DFT results

1. wet-chemical step in which aqueous OH⁻ breaks the Si-Cl bond on post-halogen-etch silicon (modeled as the cluster Si(SiH3)3-Cl), microsolvated by 6 additional H2O, c(etchant) = 1 mol/L, direct path without an adduct: ωB97M-V/SMD//B3LYP-D4 (remark: this method missed its lab check) reactant complex (RC) electronic energy relative to infinitely separated reactants -34.4 kJ/mol, ΔEel(separated reactants → product complex) -144.4 kJ/mol
2. the aqueous cleavage of the Si-N bond of Si(NH2)2F-N(SiH3)2 (a cluster model of silicon nitride) by OH⁻ with N(CH3)4⁺, 3 further explicit waters, etchant at 1 mol/L, its parts already together, associative path: ωB97M-V/SMD//B3LYP-D4 (remark: this method missed its lab check) reactant complex (RC) electronic energy relative to infinitely separated reactants -41.0 kJ/mol, ΔE_elec of TS1 (Si–O formation, H transfer) vs. separated reactants -30.1 kJ/mol, relative electronic energy of the adduct intermediate (separated reactants set to zero) -105.5 kJ/mol, relative electronic energy of transition state 2 (Si-N scission and H transfer, separated reactants as zero) -42.6 kJ/mol, ΔEel(separated reactants → product complex) -106.2 kJ/mol
3. Si-O bond cleavage in Si(OSiH3)3-OH by H2O(aq) aided by NH4⁺, with Si(OSiH3)3-OH as a model cluster for SiO2, 3 extra explicit H2O, [etchant] = 1 M, associative pathway: ωB97M-V/SMD//B3LYP-D4 (remark: this method missed its lab check) reactant complex (RC) electronic energy relative to infinitely separated reactants -40.9 kJ/mol, E_elec rel. to isolated reactants (TS1, Si-O formation, 2 × H transfer) 15.2 kJ/mol, relative electronic energy of the adduct intermediate (separated reactants set to zero) 2.0 kJ/mol, relative electronic energy of transition state 2 (Si-O scission and H transfer, separated reactants as zero) 9.2 kJ/mol, ΔEel(separated reactants → product complex) -40.4 kJ/mol
4. aqueous cleavage of the Si-O bond of Si(OH)2-O in the ring Si(OH)2O(SiH2O)3 (a cluster model of SiO2) by HO2⁻ (keeping its O-O bond), 3 extra explicit H2O, [etchant] = 1 M, associative pathway: ωB97M-V/SMD//B3LYP-D4 (remark: this method missed its lab check) reactant complex (RC) electronic energy relative to infinitely separated reactants -85.8 kJ/mol, ΔE‡_el (separated reactants → TS1, Si-O bond formation) -50.2 kJ/mol, relative electronic energy of the adduct intermediate (separated reactants set to zero) -80.4 kJ/mol, electronic energy of TS2 (Si-O bond cleavage) relative to the separated reactants -35.7 kJ/mol, ΔEel(separated reactants → product complex) -62.5 kJ/mol
5. aqueous oxidation of the Si-Si bond of Si(NH2)3-SiH3 (a cluster model of silicon-rich nitride) by H2O2, 1 M etchant, +3 explicit H2O, multi-step oxidation: ωB97M-V/SMD//B3LYP-D4 (remark: this method missed its lab check) reactant complex (RC) electronic energy relative to infinitely separated reactants -47.4 kJ/mol, ΔE‡_el (separated reactants → TS1, Si-O bond formation) -16.1 kJ/mol, relative electronic energy of the adduct intermediate (separated reactants set to zero) -85.9 kJ/mol, electronic energy of the second transition state relative to the separated reactants (Si-O forms, Si-Si breaks and O-O breaks) -26.4 kJ/mol, ΔEel(separated reactants → product complex) -671.8 kJ/mol
6. H3PO4-assisted aqueous-phase reaction GeH(GeH3)2-GeH3 + H2O (Ge–Ge cleavage, Ge cluster model), microsolvated by 3 additional H2O, c(etchant) = 1 mol/L, direct path without an adduct: ωB97M-V/SMD//B3LYP-D4 (remark: this method missed its lab check) reactant complex (RC) electronic energy relative to infinitely separated reactants -35.9 kJ/mol, Eel(INT, bond broken, new group on the center) − Eel(separated reactants) 117.6 kJ/mol, ΔE(TS2, H transfer) relative to separated reactants 123.0 kJ/mol, ΔEel(separated reactants → product complex) -0.7 kJ/mol
7. HF attack on a Zr(OH)3-OZr(OH)3 cluster representing ZrO2 with Zr–O bond rupture in aqueous medium, 1 more explicit water molecule(s), etchant 1 M, mechanism in which the metal first takes up the new group: ωB97M-V/SMD//B3LYP-D4 (remark: this method missed its lab check; includes the metal's uptake of water; the metal may hold too few waters; forms with a further bridge, which can be much lower, were left out) reactant complex (RC) electronic energy relative to infinitely separated reactants -69.6 kJ/mol, ΔE_elec of TS1 (Zr–F formation, H transfer) vs. separated reactants -66.0 kJ/mol, electronic energy ΔE of intermediate 1 (bond unbroken, new ligand other than H₂O on the metal centre) with respect to the free reactants -142.5 kJ/mol, ΔE(TS2, H transfer) relative to separated reactants -67.9 kJ/mol, relative electronic energy of intermediate 2 with the bond uncleaved and a new ligand other than water at the metal center (separated reactants = 0) -132.8 kJ/mol, ΔEel(separated reactants → product complex) -88.6 kJ/mol
8. the aqueous oxidation of the Ge-H bond of Ge(GeH3)3-H (a cluster model of germanium) by peracetic acid with HF, 3 further explicit waters, etchant at 1 mol/L, its parts already together, one-step oxidation: ωB97M-V/SMD//B3LYP-D4 (remark: this method missed its lab check) reactant complex (RC) electronic energy relative to infinitely separated reactants -40.6 kJ/mol, ΔEel(separated reactants → product complex) -400.5 kJ/mol
9. H3PO4 attack on a Si(OH)F2-OSiH3 cluster representing SiO2 with Si–O bond rupture in aqueous medium, without additional explicit water molecules, etchant 1 mol L⁻¹, associative route: ωB97M-V/SMD//B3LYP-D4 (remark: this method missed its lab check) reactant complex (RC) electronic energy relative to infinitely separated reactants -39.7 kJ/mol, ΔE‡_el (separated reactants → TS1, Si-O bond formation) -29.8 kJ/mol, electronic energy change from the separated reactants to the first intermediate (adduct) -34.1 kJ/mol, ΔE(TS2, H transfer) relative to separated reactants 2.4 kJ/mol, electronic energy of the second reaction intermediate (adduct) measured from the reactants at infinite separation -8.5 kJ/mol, relative electronic energy of TS3 (Si-O scission, separated reactants set to zero) -6.4 kJ/mol
10. acid hydrolysis of the Al–Sb bond in the AlSb cluster model AlCl2(H2O)-SbH2 by aqueous H3O⁺, reactants plus 3 explicit H2O, etchant conc. 1 M, hydrolysis route: ωB97M-V/SMD//B3LYP-D4 (remark: this method missed its lab check; includes the metal's uptake of water; the metal may hold too few waters) reactant complex (RC) electronic energy relative to infinitely separated reactants -46.8 kJ/mol, electronic energy of the transition state relative to the separated reactants (Al-Sb breaks and H transfer) -20.4 kJ/mol, ΔEel(separated reactants → product complex) -158.4 kJ/mol
11. aqueous cleavage of the Si-Ge bond of SiH-Ge at a corner of a ten-atom cage cut from silicon and capped with H, as on a (111) face, with Si elsewhere (a cluster model of SiGe) by HF, 3 extra explicit H2O, [etchant] = 1 M, associative pathway: ωB97M-V/SMD//B3LYP-D4 (remark: this method missed its lab check) reactant complex (RC) electronic energy relative to infinitely separated reactants -22.1 kJ/mol, ΔE_elec of TS1 (Si–F formation, H transfer) vs. separated reactants 29.5 kJ/mol, electronic energy change from the separated reactants to the first intermediate (adduct) 23.2 kJ/mol, electronic energy of the second intermediate (bond cleaved, new group on the central atom) relative to the separated reactants 41.0 kJ/mol, electronic energy of the third saddle point (H transfer) relative to the separated-reactant limit 51.7 kJ/mol, ΔEel(separated reactants → product complex) -46.1 kJ/mol
12. acid hydrolysis of the Nb–N bond by aqueous H3O⁺ in the NbO(OH)2-NHNbO(OH)2 cluster model of an oxidized niobium nitride surface, reactants plus 3 explicit H2O, etchant conc. 1 M, hydrolysis route: ωB97M-V/SMD//B3LYP-D4 (remark: this method missed its lab check; includes the metal's uptake of water; the metal may hold too few waters; forms with a further bridge, which can be much lower, were left out) reactant complex (RC) electronic energy relative to infinitely separated reactants -170.2 kJ/mol, electronic energy of the Nb–N bond-breaking TS with respect to the isolated reactants -130.4 kJ/mol, ΔEel(separated reactants → product complex) -210.5 kJ/mol
13. HF2⁻-induced cleavage of the Si-C bond of Si(OH)3-CH2F in water (cluster model of an as-deposited or plasma-treated low-k film), 3 extra explicit H2O, [etchant] = 1 M, associative pathway: ωB97M-V/SMD//B3LYP-D4 (remark: this method missed its lab check) reactant complex (RC) electronic energy relative to infinitely separated reactants -59.2 kJ/mol, ΔE_elec of TS1 (Si–F formation, H transfer) vs. separated reactants -27.9 kJ/mol, relative electronic energy of the adduct intermediate (separated reactants set to zero) -45.1 kJ/mol, relative electronic energy of transition state 2 (Si-C scission and H transfer, separated reactants as zero) 72.6 kJ/mol, ΔEel(separated reactants → product complex) -179.5 kJ/mol
14. aqueous Si-O scission with F⁻ as the etching species (Si(OH)3-OSi(OH)2F cluster for SiO2), 3 extra explicit H2O, [etchant] = 1 M, associative pathway: ωB97M-V/SMD//B3LYP-D4 (remark: this method missed its lab check) reactant complex (RC) electronic energy relative to infinitely separated reactants -95.5 kJ/mol, ΔE‡_el (separated reactants → TS1, Si-F bond formation) -58.3 kJ/mol, relative electronic energy of the adduct intermediate (separated reactants set to zero) -92.3 kJ/mol, electronic energy of TS2 (Si-O bond cleavage) relative to the separated reactants -47.8 kJ/mol, ΔEel(separated reactants → product complex) -70.0 kJ/mol
15. the aqueous cleavage of the B-O bond of B(OH)F-OSi(OH)3 (a cluster model of borosilicate glass) by OH⁻ with N(CH3)4⁺, 3 further explicit waters, etchant at 1 mol/L, its parts already together, associative path: ωB97M-V/SMD//B3LYP-D4 (remark: this method missed its lab check) reactant complex (RC) electronic energy relative to infinitely separated reactants -103.8 kJ/mol, ΔE_elec of TS1 (B–O formation, H transfer) vs. separated reactants -89.0 kJ/mol, relative electronic energy of the adduct intermediate (separated reactants set to zero) -152.1 kJ/mol, electronic energy of TS2 (B-O bond cleavage) relative to the separated reactants -88.1 kJ/mol, ΔEel(separated reactants → product complex) -109.3 kJ/mol
16. wet-etch step in which HF and H3O⁺ in water jointly break the Si-Ge bond of the SiGe cluster model Si(OH)3-GeH3, 3 extra explicit H2O, [preassociated etchant] = 1 M, associative mechanism: ωB97M-V/SMD//B3LYP-D4 (remark: this method missed its lab check) reactant complex (RC) electronic energy relative to infinitely separated reactants -42.5 kJ/mol, E_elec rel. to isolated reactants (TS1, Si-F formation, 2 × H transfer) -4.0 kJ/mol, electronic energy change from the separated reactants to the first intermediate (adduct) -28.6 kJ/mol, electronic energy of TS2 (Si-Ge bond cleavage) relative to the separated reactants 4.7 kJ/mol, electronic energy of the second intermediate (bond cleaved, new group on the central atom) relative to the separated reactants -10.6 kJ/mol, ΔE_elec of the third TS (2 H transfers) relative to the isolated reactants -4.2 kJ/mol